DFT results

[r2SCAN] manganese aluminum (MnAl) (Pm-3m), Cu_{Mn} defect, 1 out of 16: DOS near EF (about ±0.4 eV) = 0.491 states/eV per atom, spin polarization ratio near the Fermi energy = -37.86 %, M_tot per cell = 48.24 μ_B, largest local spin magnetic moment μ_spin = 3.397 μ_B
[r2SCAN] strontium gold rhodium germanide Sr3Au2Rh2Ge4 (C2/m), Ag_{Rh} defect, 1 out of 6: DOS near EF (about ±0.4 eV) = 0.458 states/eV per atom
[r2SCAN] Ti-Ta-Mo compound TiTaMo2 (P4/mmm), Sc_{Ta} defect, 1 out of 8: DOS near EF (about ±0.4 eV) = 1.241 states/eV per atom
[PBEsol] iron aluminum zinc germanide Fe8Al5ZnGe2 (I4mm), pair in the far arrangement (remark: doubtful: it relaxed to a cell whose proportions differ from the given one's by over 8%): DOS near EF (about ±0.4 eV) = 1.017 states/eV per atom, spin polarization ratio near the Fermi energy = -45.04 %, M_tot per cell = 8.955 μ_B, largest local spin magnetic moment μ_spin = 1.072 μ_B, defect pairing energy (negative when pairing is favourable) = -0.076 eV
[r2SCAN] Ti-Nb-Pd compound Ti2NbPd8 (P-1): DOS near EF (about ±0.4 eV) = 0.546 states/eV per atom
[rMS-RPBEl] Zr-W compound ZrW2 (P63/mmc): DOS near EF (about ±0.4 eV) = 0.571 states/eV per atom
[r2SCAN] Ta-Zn compound TaZn7 (Fm-3m), v_{Zn}^0 defect (next to 2 Ta and 10 Zn), 32-atom supercell: DOS near EF (about ±0.4 eV) = 0.344 states/eV per atom
[r2SCAN] hafnium zirconium carbide Hf3ZrC4 (Pm-3m), Zr_{Hf}^0 defect, 64-atom supercell (remark: doubtful: the k-mesh, or the interpolation on it, may be too coarse): DOS near EF (about ±0.4 eV) = 0.096 states/eV per atom
[HSE06] strontium indium germanide Sr5InGe2 (Fmmm), Pb_{In} defect, 1 out of 4: DOS near EF (about ±0.4 eV) = 0.553 states/eV per atom
[PBEsol] Ta-Nb-W compound Ta5NbW6 (Immm), v_{W}^0 defect (next to 1 Nb and 7 Ta), 24-atom supercell: DOS near EF (about ±0.4 eV) = 0.845 states/eV per atom
[vdW-DF3-opt1] La-Pt compound La3Pt2 (R-3): DOS near EF (about ±0.4 eV) = 0.970 states/eV per atom
[HSE06] nickel trialuminide (NiAl3) (Pnma), Mn_{Ni} defect, 1 out of 8: DOS near EF (about ±0.4 eV) = 0.257 states/eV per atom
[WC] C14 Laves phase Ag2K: DOS near EF (about ±0.4 eV) = 0.300 states/eV per atom
[mBEEF] alpha-C2SiTi3, La_{Ti} defect (6-fold site), 5.56% La substitution: DOS near EF (about ±0.4 eV) = 0.312 states/eV per atom
[r2SCAN+SOC] Hf5Ga2N3 (R-3m): DOS near EF (about ±0.4 eV) = 0.311 states/eV per atom
[r2SCAN+rVV10] Ni-In compound Ni2In3 (P-3m1): DOS near EF (about ±0.4 eV) = 0.319 states/eV per atom
[HSE06] Mg-Hf-In compound Mg3HfIn4 (C2/m), Pb_{Mg} defect (next to 4 Hf and 8 In), 1 out of 12: DOS near EF (about ±0.4 eV) = 0.400 states/eV per atom
[HSE06] Ni-Au compound Ni5Au (Cmmm) (remark: doubtful: the cell isn't fully relaxed): DOS near EF (about ±0.4 eV) = 0.277 states/eV per atom, spin polarization ratio near the Fermi energy = -23.89 %, largest local spin magnetic moment μ_spin = 1.032 μ_B
[r2SCAN] yttrium aluminum silicide YAlSi2 (P-3m1), v_{Y}^0 defect, 32-atom supercell (remark: doubtful): DOS near EF (about ±0.4 eV) = 0.221 states/eV per atom
[PBEsol] yttrium zirconium indium carbide Y2ZrInC (P4/mmm), Ag_{In} defect, 1 out of 6: DOS near EF (about ±0.4 eV) = 0.547 states/eV per atom
[SCAN+rVV10] CuZnRhO4 (Imma), neutral Zn-on-Rh antisite, 28-atom cell: DOS near EF (about ±0.4 eV) = 0.621 states/eV per atom
[r2SCAN] hafnium chromium nitride Hf2CrN3 (P-3m1): DOS near EF (about ±0.4 eV) = 0.277 states/eV per atom, spin polarization ratio near the Fermi energy = -21.66 %, largest local spin magnetic moment μ_spin = 2.218 μ_B
[LDA] zirconium titanium silicide Zr2Ti3Si4 (P21/c): DOS near EF (about ±0.4 eV) = 0.637 states/eV per atom
[HSE06] yttrium cobalt telluride Y7Co2Te2 (Imm2): DOS near EF (about ±0.4 eV) = 0.633 states/eV per atom